Calculated properties

S₃Se₃TiZr₂ (Cm), freestanding sheet, 2 monolayers; r²SCAN+D3(BJ); electron affinity: 5.53 eV
(100)-oriented AsCdCs surface (P4/nmm), film 13.8 angstroms in thickness; LDA; electron affinity: 2.94 eV
(100)-oriented F₆FeMgSn surface (C2), film 5.3 angstroms in thickness; HSE12s; electron affinity: 1.92 eV
(010)-oriented AuGaS₂ surface (Cc), film 8.4 angstroms in thickness; HISS; electron affinity: 3.70 eV